First-principles data

At the PBEsol+D3(BJ) level, strontium calcium gold arsenide (SrCaAu₂As₂) (#44) (remark: doubtful: it includes the strain energy of another functional's geometry) shows a formation energy referenced to the P63/mmc phases of SrAuAs and CaAuAs of 9.430 meV per atom.

According to r2SCAN meta-GGA, strontium calcium gold arsenide (SrCa₃Au₄As₄) (#12) (remark: doubtful: the cell and its end members may not have kept one structure) has a formation energy referenced to the P63/mmc phases of SrAuAs and CaAuAs of 4.025 meV per atom.